| Compound | Space group | Functional | Principal refractive index at 589 nm (10° from a) | b-axis refractive index at 589 nm | Refractive index at 589 nm at 28° to the c axis |
|---|---|---|---|---|---|
| Rb3Ba2NpTe6 | C2/m | r2SCAN+rVV10 shifted to the HSE06 gap | 2.03 | 2.22 | 2.84 |